DFT results

Within LAK + Boltzmann transport with a constant mean free path, Ni3Sn-type ZrNi$_{3}$ (r2SCAN-relaxed structure) (remark: the same calculation in r2SCAN missed its lab check; a component's sign depends on the scattering that is assumed; so anisotropic that a polycrystal's value can lie far from the mean) is found to have an ordinary weak-field Hall coefficient at 295 K (negative if electron-like) (field along a) of -6.51 ×10⁻¹⁰ m³/C, an ordinary weak-field Hall coefficient at 295 K (negative if electron-like) (field along c) of 17.7 ×10⁻¹⁰ m³/C and an ordinary weak-field Hall coefficient at 295 K (negative if electron-like) (averaged over directions) of 1.55 ×10⁻¹⁰ m³/C.

YAlGe in Cmcm, no. 63 (crystal structure from r2SCAN, cell edges a, c, b in order of increasing length) was studied in r²SCAN + Boltzmann transport with a constant mean free path (remark: this method missed its lab check; a component's sign depends on the scattering that is assumed; so anisotropic that a polycrystal's value can lie far from the mean), where its ordinary weak-field Hall coefficient at 295 K (negative if electron-like) (field along a) equals 0.752 ×10⁻¹⁰ m³/C, its ordinary weak-field Hall coefficient at 295 K (negative if electron-like) (field along b) equals 0.382 ×10⁻¹⁰ m³/C, its ordinary weak-field Hall coefficient at 295 K (negative if electron-like) (field along c) equals 10.9 ×10⁻¹⁰ m³/C and its ordinary weak-field Hall coefficient at 295 K (negative if electron-like) (averaged over directions) equals 4.03 ×10⁻¹⁰ m³/C.

Within r²SCAN with spin–orbit coupling + Boltzmann transport with a constant relaxation time, Ta$_{3}$Ni$_{2}$Si in Fd$\bar{3}$m, no. 227 (r2SCAN-relaxed structure) (remark: the same calculation in r2SCAN missed its lab check on Hall coefficients for a constant mean free path; the mean Hall coefficient's sign depends on the scattering that is assumed) is found to have an ordinary weak-field Hall coefficient at 295 K (negative if electron-like) of 7.95 ×10⁻¹⁰ m³/C.

LuNiGe$_{3}$ in Cmmm, no. 65 (r²SCAN meta-GGA geometry, axes labelled b, a, c from longest to shortest) was studied in PBEsol + Boltzmann transport with a constant mean free path (remark: the same calculation in r2SCAN missed its lab check; a component's sign depends on the scattering that is assumed; so anisotropic that a polycrystal's value can lie far from the mean), where its ordinary weak-field Hall coefficient at 295 K (negative if electron-like) (field along a) equals -0.601 ×10⁻¹⁰ m³/C, its ordinary weak-field Hall coefficient at 295 K (negative if electron-like) (field along b) equals 3.50 ×10⁻¹⁰ m³/C, its ordinary weak-field Hall coefficient at 295 K (negative if electron-like) (field along c) equals -2.82 ×10⁻¹⁰ m³/C and its ordinary weak-field Hall coefficient at 295 K (negative if electron-like) (averaged over directions) equals 0.025 ×10⁻¹⁰ m³/C.

low-temperature covellite (CuS) (r2SCAN-optimized geometry with lattice parameters a < b < c) was studied in LAK + Boltzmann transport with a constant mean free path (remark: the same calculation in r2SCAN missed its lab check; so anisotropic that a polycrystal's value can lie far from the mean), where its ordinary weak-field Hall coefficient at 295 K (negative if electron-like) (field along a) equals 3.61 ×10⁻¹⁰ m³/C, its ordinary weak-field Hall coefficient at 295 K (negative if electron-like) (field along b) equals 4.13 ×10⁻¹⁰ m³/C, its ordinary weak-field Hall coefficient at 295 K (negative if electron-like) (field along c) equals 6.52 ×10⁻¹⁰ m³/C and its ordinary weak-field Hall coefficient at 295 K (negative if electron-like) (averaged over directions) equals 4.75 ×10⁻¹⁰ m³/C.

LaPd$_{2}$Al$_{2}$ in P4/nmm, no. 129 (r2SCAN-relaxed structure) was studied in HSE06 + Boltzmann transport with a constant mean free path (remark: the same calculation in r2SCAN missed its lab check; the mean Hall coefficient's sign depends on the scattering that is assumed; so anisotropic that a polycrystal's value can lie far from the mean), where its ordinary weak-field Hall coefficient at 295 K (negative if electron-like) (field along a) equals -0.875 ×10⁻¹⁰ m³/C, its ordinary weak-field Hall coefficient at 295 K (negative if electron-like) (field along c) equals 0.756 ×10⁻¹⁰ m³/C and its ordinary weak-field Hall coefficient at 295 K (negative if electron-like) (averaged over directions) equals -0.332 ×10⁻¹⁰ m³/C.

Within r²SCAN with spin–orbit coupling + Boltzmann transport with a constant relaxation time, WAs2 in C2/m (r2SCAN structure, axes b < c < a) (remark: the same calculation in r2SCAN missed its lab check on Hall coefficients for a constant mean free path; a component's sign depends on the scattering that is assumed; so anisotropic that a polycrystal's value can lie far from the mean) is found to have an ordinary weak-field Hall coefficient at 295 K (negative if electron-like) (averaged over directions) of -0.542 ×10⁻¹⁰ m³/C.

Chevrel-phase LaMo$_{6}$S$_{8}$ (r2SCAN-relaxed structure) was studied in LAK + Boltzmann transport with a constant mean free path (remark: the same calculation in r2SCAN missed its lab check; so anisotropic that a polycrystal's value can lie far from the mean), where its ordinary weak-field Hall coefficient at 295 K (negative if electron-like) (field along a) equals 8.76 ×10⁻¹⁰ m³/C, its ordinary weak-field Hall coefficient at 295 K (negative if electron-like) (field along c) equals 27.1 ×10⁻¹⁰ m³/C and its ordinary weak-field Hall coefficient at 295 K (negative if electron-like) (averaged over directions) equals 14.9 ×10⁻¹⁰ m³/C.

Within LAK + Boltzmann transport with a constant mean free path, Pd$_{5}$GaP in P4/mmm, no. 123 (r2SCAN-relaxed structure) (remark: the same calculation in r2SCAN missed its lab check; the lattice has imaginary phonons at 295 K in one or more functionals; the mean Hall coefficient's sign depends on the scattering that is assumed) is found to have an ordinary weak-field Hall coefficient at 295 K (negative if electron-like) (field along a) of -2.81 ×10⁻¹⁰ m³/C, an ordinary weak-field Hall coefficient at 295 K (negative if electron-like) (field along c) of -1.23 ×10⁻¹⁰ m³/C and an ordinary weak-field Hall coefficient at 295 K (negative if electron-like) (averaged over directions) of -2.28 ×10⁻¹⁰ m³/C.

Ta$_{3}$B$_{4}$ in Immm, no. 71 (r2SCAN-optimized geometry with lattice parameters a < b < c) was studied in PBEsol + Boltzmann transport with a constant relaxation time (remark: the same calculation in r2SCAN missed its lab check on Hall coefficients for a constant mean free path; a component's sign depends on the scattering that is assumed), where its ordinary weak-field Hall coefficient at 295 K (negative if electron-like) (field along a) equals -3.15 ×10⁻¹⁰ m³/C, its ordinary weak-field Hall coefficient at 295 K (negative if electron-like) (field along b) equals -0.365 ×10⁻¹⁰ m³/C, its ordinary weak-field Hall coefficient at 295 K (negative if electron-like) (field along c) equals -1.44 ×10⁻¹⁰ m³/C and its ordinary weak-field Hall coefficient at 295 K (negative if electron-like) (averaged over directions) equals -1.65 ×10⁻¹⁰ m³/C.

C14 ScRu$_{2}$ (r2SCAN-relaxed structure) was studied in r²SCAN with spin–orbit coupling + Boltzmann transport with a constant relaxation time (remark: the same calculation in r2SCAN missed its lab check on Hall coefficients for a constant mean free path; a component's sign depends on the scattering that is assumed; so anisotropic that a polycrystal's value can lie far from the mean), where its ordinary weak-field Hall coefficient at 295 K (negative if electron-like) (field along a) equals 2.14 ×10⁻¹⁰ m³/C, its ordinary weak-field Hall coefficient at 295 K (negative if electron-like) (field along c) equals 3.01 ×10⁻¹⁰ m³/C and its ordinary weak-field Hall coefficient at 295 K (negative if electron-like) (averaged over directions) equals 2.43 ×10⁻¹⁰ m³/C.

YNi$_{4}$Si in Cmmm, no. 65 (r²SCAN meta-GGA geometry, axes labelled b, a, c from longest to shortest) was studied in r²SCAN + Boltzmann transport with a constant mean free path (remark: this method missed its lab check; the bands' parts of the mean Hall coefficient nearly cancel, so unequal scattering could change even its sign), where its ordinary weak-field Hall coefficient at 295 K (negative if electron-like) (field along a) equals 0.722 ×10⁻¹⁰ m³/C, its ordinary weak-field Hall coefficient at 295 K (negative if electron-like) (field along b) equals 0.363 ×10⁻¹⁰ m³/C, its ordinary weak-field Hall coefficient at 295 K (negative if electron-like) (field along c) equals -0.410 ×10⁻¹⁰ m³/C and its ordinary weak-field Hall coefficient at 295 K (negative if electron-like) (averaged over directions) equals 0.225 ×10⁻¹⁰ m³/C.

CsCl-type RhIn in Pm-3m (r2SCAN structure) was studied in HSE06 + Boltzmann transport with a constant relaxation time (remark: the same calculation in r2SCAN missed its lab check on Hall coefficients for a constant mean free path; the lattice has imaginary phonons at 295 K in one or more functionals; the mean Hall coefficient's sign depends on the scattering that is assumed), where its ordinary weak-field Hall coefficient at 295 K (negative if electron-like) equals 1.77 ×10⁻¹⁰ m³/C.

NaTl in Cmcm, no. 63 (r²SCAN geometry, cell setting with c < b < a) was studied in LAK + Boltzmann transport with a constant mean free path (remark: the same calculation in r2SCAN missed its lab check; a component's sign depends on the scattering that is assumed; so anisotropic that a polycrystal's value can lie far from the mean), where its ordinary weak-field Hall coefficient at 295 K (negative if electron-like) (field along a) equals 1.64 ×10⁻¹⁰ m³/C, its ordinary weak-field Hall coefficient at 295 K (negative if electron-like) (field along b) equals -4.58 ×10⁻¹⁰ m³/C, its ordinary weak-field Hall coefficient at 295 K (negative if electron-like) (field along c) equals 1.43 ×10⁻¹⁰ m³/C and its ordinary weak-field Hall coefficient at 295 K (negative if electron-like) (averaged over directions) equals -0.505 ×10⁻¹⁰ m³/C.

Within LAK + Boltzmann transport with a constant mean free path, Lu$_{3}$Ni$_{8}$Al in P6$_{3}$/mmc, no. 194 (r2SCAN-relaxed structure) (remark: the same calculation in r2SCAN missed its lab check) is found to have an ordinary weak-field Hall coefficient at 295 K (negative if electron-like) (field along a) of -1.74 ×10⁻¹⁰ m³/C, an ordinary weak-field Hall coefficient at 295 K (negative if electron-like) (field along c) of 11.4 ×10⁻¹⁰ m³/C and an ordinary weak-field Hall coefficient at 295 K (negative if electron-like) (averaged over directions) of 2.64 ×10⁻¹⁰ m³/C.

ThMn12-type TiBe$_{12}$ (r2SCAN-relaxed structure) was studied in LAK + Boltzmann transport with a constant mean free path (remark: the same calculation in r2SCAN missed its lab check; so anisotropic that a polycrystal's value can lie far from the mean), where its ordinary weak-field Hall coefficient at 295 K (negative if electron-like) (field along a) equals 1.38 ×10⁻¹⁰ m³/C, its ordinary weak-field Hall coefficient at 295 K (negative if electron-like) (field along c) equals 6.09 ×10⁻¹⁰ m³/C and its ordinary weak-field Hall coefficient at 295 K (negative if electron-like) (averaged over directions) equals 2.95 ×10⁻¹⁰ m³/C.

Y$_{2}$Rh$_{3}$Sn$_{5}$ in Cmc2$_{1}$, no. 36 (crystal structure from r2SCAN, cell edges a, c, b in order of increasing length) was studied in LAK + Boltzmann transport with a constant mean free path (remark: the same calculation in r2SCAN missed its lab check; so anisotropic that a polycrystal's value can lie far from the mean), where its ordinary weak-field Hall coefficient at 295 K (negative if electron-like) (field along a) equals 8.48 ×10⁻¹⁰ m³/C, its ordinary weak-field Hall coefficient at 295 K (negative if electron-like) (field along b) equals 4.24 ×10⁻¹⁰ m³/C, its ordinary weak-field Hall coefficient at 295 K (negative if electron-like) (field along c) equals 4.04 ×10⁻¹⁰ m³/C and its ordinary weak-field Hall coefficient at 295 K (negative if electron-like) (averaged over directions) equals 5.59 ×10⁻¹⁰ m³/C.

Within HSE06 + Boltzmann transport with a constant mean free path, LaCu$_{2}$Si$_{2}$ in I4/mmm, no. 139 (r2SCAN-relaxed structure) (remark: the same calculation in r2SCAN missed its lab check) is found to have an ordinary weak-field Hall coefficient at 295 K (negative if electron-like) (field along a) of 4.26 ×10⁻¹⁰ m³/C, an ordinary weak-field Hall coefficient at 295 K (negative if electron-like) (field along c) of 1.79 ×10⁻¹⁰ m³/C and an ordinary weak-field Hall coefficient at 295 K (negative if electron-like) (averaged over directions) of 3.44 ×10⁻¹⁰ m³/C.

YPb$_{3}$ in Pm$\bar{3}$m, no. 221 (r2SCAN-relaxed structure) was studied in LAK + Boltzmann transport with a constant mean free path (remark: the same calculation in r2SCAN missed its lab check), where its ordinary weak-field Hall coefficient at 295 K (negative if electron-like) equals 1.63 ×10⁻¹⁰ m³/C.

Within r²SCAN with spin–orbit coupling + Boltzmann transport with a constant mean free path, FeSi-type ZrSb (r2SCAN-relaxed structure) (remark: the same calculation in r2SCAN missed its lab check; the mean Hall coefficient's sign depends on the scattering that is assumed) is found to have an ordinary weak-field Hall coefficient at 295 K (negative if electron-like) of 0.754 ×10⁻¹⁰ m³/C.

Sc$_{2}$Rh$_{5}$GaB$_{2}$ in P4/mbm, no. 127 (r2SCAN-relaxed structure) was studied in HSE06 + Boltzmann transport with a constant relaxation time (remark: the same calculation in r2SCAN missed its lab check on Hall coefficients for a constant mean free path; so anisotropic that a polycrystal's value can lie far from the mean), where its ordinary weak-field Hall coefficient at 295 K (negative if electron-like) (field along a) equals 5.95 ×10⁻¹⁰ m³/C, its ordinary weak-field Hall coefficient at 295 K (negative if electron-like) (field along c) equals 15.8 ×10⁻¹⁰ m³/C and its ordinary weak-field Hall coefficient at 295 K (negative if electron-like) (averaged over directions) equals 9.25 ×10⁻¹⁰ m³/C.

Mo$_{2}$CoB$_{2}$ in Immm, no. 71 (r2SCAN-optimized geometry with lattice parameters a < b < c) was studied in HSE06 + Boltzmann transport with a constant mean free path (remark: the same calculation in r2SCAN missed its lab check), where its ordinary weak-field Hall coefficient at 295 K (negative if electron-like) (field along a) equals 0.988 ×10⁻¹⁰ m³/C, its ordinary weak-field Hall coefficient at 295 K (negative if electron-like) (field along b) equals 0.989 ×10⁻¹⁰ m³/C, its ordinary weak-field Hall coefficient at 295 K (negative if electron-like) (field along c) equals 2.49 ×10⁻¹⁰ m³/C and its ordinary weak-field Hall coefficient at 295 K (negative if electron-like) (averaged over directions) equals 1.49 ×10⁻¹⁰ m³/C.

Within HSE06 + Boltzmann transport with a constant relaxation time, spinel CuRh2S4 in Fd-3m (r2SCAN structure) (remark: the same calculation in r2SCAN missed its lab check on Hall coefficients for a constant mean free path; the mean Hall coefficient's sign depends on the scattering that is assumed) is found to have an ordinary weak-field Hall coefficient at 295 K (negative if electron-like) of -1.85 ×10⁻¹⁰ m³/C.

LaRh$_{3}$ in R$\bar{3}$m, no. 166 (r2SCAN-relaxed structure) was studied in PBEsol + Boltzmann transport with a constant relaxation time (remark: the same calculation in r2SCAN missed its lab check on Hall coefficients for a constant mean free path), where its ordinary weak-field Hall coefficient at 295 K (negative if electron-like) (field along a) equals 1.20 ×10⁻¹⁰ m³/C, its ordinary weak-field Hall coefficient at 295 K (negative if electron-like) (field along c) equals 1.76 ×10⁻¹⁰ m³/C and its ordinary weak-field Hall coefficient at 295 K (negative if electron-like) (averaged over directions) equals 1.38 ×10⁻¹⁰ m³/C.